DFT results

TiSi2C3 (P3m1) (at 20 GPa) was studied in evGW0@r2SCAN, where its calculated smallest direct gap equals 1.966 eV.

AgMg2GaO4 (I-42m) was studied in PBEsol+U, where its calculated smallest direct gap equals 1.295 eV.